Crystal & Space group & System & Method & Remark & Result \\
\hline
Ga₂SbP₂As & Imm2 & - & PET-OMat-S (machine-learned potential) & - & ΔE_f -0.1 eV/atom \\
KNaVO₃ & C2/c & - & PBE+U & - & highest spin moment of any atom 1.040 Bohr magnetons \\
Ba₂CoReO₆ & I4/mmm & at the lattice parameters of Sr₂CoReO₆ & PBE+U & - & total magnetic moment per atom 0.3 μB/atom \\
CuMnSeTe & R3m & - & DFT (PBEsol) & not the ground state & D_calc 7.124 g/cm³; avg. NN distance r_NN 2.617 Å; a 3.753 Å; c-axis lattice parameter 18.64 Å; average of the 6 shortest interatomic distances from the Mn site 2.681 Å \\